{"compound": "thermal ALD of W on W(110) using WOF4 and CH3CH2OH", "system": "doses: 10 Pa for 2 s then 100 Pa for 10 s, with 5 s purges", "method": "a mean-field microkinetic model on RPBE//rev-vdW-DF2 (worse than guessing on published processes)", "remark": "this model missed its lab check; saturation is unsure, as dense layers rebuild the surface; no growth of W; that may be false, as this functional puts deposition too far uphill", "net W growth per cycle at 100 °C [atoms/nm²]": 0.00, "net W growth per cycle at 200 °C [atoms/nm²]": 0.00}